Calculated properties

According to HSE06, Pt$_3$Mg$_2$In (P4/mmm) has a computed band gap of 0.00 eV.
At the MS-B86bl level, Ta$_4$VW (Pmmm) (superlattice period 1 + 1) shows a computed band gap of 0.00 eV.
At the HSE06 level, Cu$_2$CrSbTe$_4$ (R$\bar{3}$m) (superlattice period 2 + 2) shows a computed band gap of 0.41 eV.
At the LDA level, TaNbCo6 (P4/mmm) (1 + 1 superlattice) shows a computed band gap of 0.00 eV.
At the PBEsol+SOC level, ZrNbFe (P4/mmm) (superlattice period 1 + 1) shows a computed band gap of 0.00 eV.
At the M08-HX level, K$_2$InGaS$_4$ (C2) (superlattice period 1 + 1) shows a computed band gap of 4.95 eV.
At the OFR2 level, TiMoSe$_2$Te$_2$ (P3m1) shows a computed band gap of 0.00 eV.
According to HSE06, Ga$_6$N$_3$P$_2$As (Pm) (remark: doubtful) has a computed band gap of 0.38 eV.